First-principles data

| crystal | functional | conduction band offset E_c(In0.5Ga0.5As0.5625Sb0.4375) − E_c(InAs) [eV] | valence band offset E_v(InAs) − E_v(In0.5Ga0.5As0.5625Sb0.4375) [eV] | calculated band gap E_g of InAs [eV] | calculated band gap E_g of In0.5Ga0.5As0.5625Sb0.4375 [eV] |
|---|---|---|---|---|---|
| junction between InAs and In0.5Ga0.5As0.5625Sb0.4375 grown on InAs(110) | HSE06 with spin–orbit coupling | 0.291 | -0.337 | 0.300 | 0.254 |